At the MS2 level, monoclinic MoSeO4 (space group P2/m, #10) shows a density of states within about 0.4 eV of the Fermi level of 0.261 states/eV per atom and a largest spin moment on one atom of 1.283 μB. According to DFT-PBEsol, monoclinic HfTi2N3 (space group P2_1/m, #11) has a density of states within about 0.4 eV of the Fermi level of 0.397 states/eV per atom.